Calculated properties

| Crystal | Space group | Case | Method | Result |
|---|---|---|---|---|
| Fe7Co | Im-3m, no. 229 | -1% isotropic strain within the (001) plane | SevenNet-l3i5 (machine-learned potential) | E_strained − E_unstrained 1.131 meV/atom; half-trace of the in-plane stress tensor (compression negative) -1.513 GPa |
| Hf3Co4Ni2Si6 | F222, no. 22 | -0.5% isotropic strain within the (001) plane | DFT-PBEsol | volume 13.1 Å3/atom |